| Compound | Symmetry | Case | Functional | Remark | Result |
|---|---|---|---|---|---|
| V3Zn2N | P4132 | r2SCAN structure | DFT (r2SCAN) | - | ballistic conductance per area (across the (001) plane) 0.171 ×10¹⁵ S/m²; ballistic conductance per area (across the (110) plane) 0.165 ×10¹⁵ S/m²; ballistic conductance per area (across the (111) plane) 0.167 ×10¹⁵ S/m² |
| fluorite-type zirconium(II) hydride | - | r2SCAN structure | r2SCAN with spin–orbit coupling | the lattice has imaginary phonons at 295 K in one or more functionals | ballistic conductance per area (across the (001) plane) 0.502 ×10¹⁵ S/m²; ballistic conductance per area (across the (110) plane) 0.522 ×10¹⁵ S/m²; ballistic conductance per area (across the (111) plane) 0.533 ×10¹⁵ S/m² |
| LiAg2Al | Fm-3m | - | TASK | not checked against measurements | ballistic conductance per area (across the (001) plane) 0.847 ×10¹⁵ S/m²; ballistic conductance per area (across the (110) plane) 0.840 ×10¹⁵ S/m²; ballistic conductance per area (across the (111) plane) 0.870 ×10¹⁵ S/m²; ballistic conductance per area (mean over all planes) 0.853 ×10¹⁵ S/m² |
| CaGe | Cmcm | r2SCAN structure, axes c < a < b | hybrid DFT (HSE06) | - | ballistic conductance per area (across the (001) plane) 0.302 ×10¹⁵ S/m²; ballistic conductance per area (across the (100) plane) 0.225 ×10¹⁵ S/m²; ballistic conductance per area (across the (010) plane) 0.160 ×10¹⁵ S/m²; ballistic conductance per area (across the (110) plane) 0.225 ×10¹⁵ S/m²; ballistic conductance per area (across the (101) plane) 0.278 ×10¹⁵ S/m²; ballistic conductance per area (across the (011) plane) 0.289 ×10¹⁵ S/m² |
| Nb4N5 | I4/m | r2SCAN structure | DFT-PBEsol | - | ballistic conductance per area (across the (001) plane) 0.771 ×10¹⁵ S/m²; ballistic conductance per area (across the (100) plane) 0.279 ×10¹⁵ S/m²; ballistic conductance per area (across the (110) plane) 0.295 ×10¹⁵ S/m²; ballistic conductance per area (across the (101) plane) 0.705 ×10¹⁵ S/m²; ballistic conductance per area (across the (111) plane) 0.657 ×10¹⁵ S/m² |
| Au2InGa2 | P63/mmc | - | RPBE | not checked against measurements | ballistic conductance per area (across the (0001) plane) 0.530 ×10¹⁵ S/m²; ballistic conductance per area (across the (10-10) plane) 0.648 ×10¹⁵ S/m²; ballistic conductance per area (across the (11-20) plane) 0.662 ×10¹⁵ S/m²; ballistic conductance per area (across the (10-11) plane) 0.646 ×10¹⁵ S/m²; ballistic conductance per area (mean over all planes) 0.620 ×10¹⁵ S/m² |
| NbBe12 | I4/mmm | r2SCAN structure | r2SCAN with spin–orbit coupling | - | ballistic conductance per area (across the (001) plane) 0.593 ×10¹⁵ S/m²; ballistic conductance per area (across the (100) plane) 0.388 ×10¹⁵ S/m²; ballistic conductance per area (across the (110) plane) 0.410 ×10¹⁵ S/m²; ballistic conductance per area (across the (101) plane) 0.549 ×10¹⁵ S/m²; ballistic conductance per area (across the (111) plane) 0.522 ×10¹⁵ S/m² |
| ZrTi2Ni9 | R-3m | r2SCAN structure | DFT-PBEsol | - | ballistic conductance per area (across the (0001) plane) 0.221 ×10¹⁵ S/m²; ballistic conductance per area (across the (10-10) plane) 0.140 ×10¹⁵ S/m²; ballistic conductance per area (across the (11-20) plane) 0.136 ×10¹⁵ S/m²; ballistic conductance per area (across the (10-11) plane) 0.147 ×10¹⁵ S/m² |
| SrIrIn4 | Pmma | r2SCAN structure, axes b < c < a | DFT (r2SCAN) | - | ballistic conductance per area (across the (111) plane) 0.282 ×10¹⁵ S/m² |
| Au2HfAl | Fm-3m | r2SCAN structure | DFT (r2SCAN) | the lattice has imaginary phonons at 295 K in one or more functionals | ballistic conductance per area (across the (001) plane) 0.521 ×10¹⁵ S/m²; ballistic conductance per area (across the (110) plane) 0.549 ×10¹⁵ S/m²; ballistic conductance per area (across the (111) plane) 0.584 ×10¹⁵ S/m² |
| h-zirconium ruthenium phosphide | P-62m | r2SCAN structure | DFT-PBEsol | - | ballistic conductance per area (across the (0001) plane) 0.752 ×10¹⁵ S/m²; ballistic conductance per area (across the (10-10) plane) 0.283 ×10¹⁵ S/m²; ballistic conductance per area (across the (11-20) plane) 0.283 ×10¹⁵ S/m²; ballistic conductance per area (across the (10-11) plane) 0.654 ×10¹⁵ S/m² |
| Zr2Ni12P7 | P-6 | r2SCAN structure | r2SCAN with spin–orbit coupling | - | ballistic conductance per area (across the (0001) plane) 0.254 ×10¹⁵ S/m²; ballistic conductance per area (across the (10-10) plane) 0.139 ×10¹⁵ S/m²; ballistic conductance per area (across the (11-20) plane) 0.138 ×10¹⁵ S/m²; ballistic conductance per area (across the (10-11) plane) 0.244 ×10¹⁵ S/m² |
| CaTl3 | Pm-3m | r2SCAN structure | r2SCAN with spin–orbit coupling | - | ballistic conductance per area (across the (001) plane) 0.453 ×10¹⁵ S/m²; ballistic conductance per area (across the (110) plane) 0.474 ×10¹⁵ S/m²; ballistic conductance per area (across the (111) plane) 0.474 ×10¹⁵ S/m² |
| β-TiCu3 | - | r2SCAN structure, axes a < c < b | DFT (r2SCAN) | - | ballistic conductance per area (across the (001) plane) 0.480 ×10¹⁵ S/m²; ballistic conductance per area (across the (100) plane) 0.543 ×10¹⁵ S/m²; ballistic conductance per area (across the (010) plane) 0.853 ×10¹⁵ S/m²; ballistic conductance per area (across the (110) plane) 0.655 ×10¹⁵ S/m²; ballistic conductance per area (across the (101) plane) 0.538 ×10¹⁵ S/m²; ballistic conductance per area (across the (011) plane) 0.670 ×10¹⁵ S/m² |
| AuTe2Cl | Cmcm | r2SCAN structure, axes a < c < b | r2SCAN with spin–orbit coupling | without dispersion, so weakly bound layers or chains may lie too far apart; its Fermi surface is small, so slight doping could change this greatly | ballistic conductance per area (across the (111) plane) 0.0531 ×10¹⁵ S/m² |
| Nb5Ga13 | Cmmm | r2SCAN structure, axes c < a < b | DFT (r2SCAN) | - | ballistic conductance per area (across the (001) plane) 0.326 ×10¹⁵ S/m²; ballistic conductance per area (across the (100) plane) 0.274 ×10¹⁵ S/m²; ballistic conductance per area (across the (010) plane) 0.175 ×10¹⁵ S/m²; ballistic conductance per area (across the (110) plane) 0.273 ×10¹⁵ S/m²; ballistic conductance per area (across the (101) plane) 0.291 ×10¹⁵ S/m²; ballistic conductance per area (across the (011) plane) 0.325 ×10¹⁵ S/m² |